Calculated properties

PBE+U gives Ag₄V₃CoO₈ [C2/m, No. 12] a formation energy from the elements of -1.59 eV per atom.

DFT (LDA) gives WMoS4 [P-6m2] (remark: doubtful: it includes the strain energy of another functional's geometry) a formation energy from the elements of -1.06 eV per atom.

Experiment gives NiS (P63/mmc) a formation enthalpy of -92.8 kJ/mol (NiAs type, 298 K). SCAN gives alpha-NiS [P63/mmc] a formation energy from the elements of -0.35 eV per atom.

DFT-PBEsol gives NaBiTi₂O₆ [P4/mmm, No. 123] a formation energy from the elements of -2.49 eV per atom.

PET-OMat-S (machine-learned potential) predicts that TaNbC [P2/m, No. 10] has a formation energy from the elements of -0.57 eV per atom.

optB86b-vdW predicts that HfGeSi₂O₈ [Pmmm, No. 47] (remark: doubtful: it includes the strain energy of another functional's geometry) has a formation energy from the elements of -2.63 eV per atom.

In the lab, PbTiO3 (P4mm) shows a formation enthalpy of -1198.7 kJ/mol, or -2.4847 eV/atom (macedonite, 298.15 K). MACE-MPA-0+D3(BJ) (machine-learned potential) predicts that tetragonal PbTiO3 [P4mm] has a formation energy from the elements of -2.51 eV per atom.

DFT-PBE gives Ni₂SeTe [P-4m2, No. 115] (remark: doubtful: it includes the strain energy of another functional's geometry) a formation energy from the elements of -0.10 eV per atom.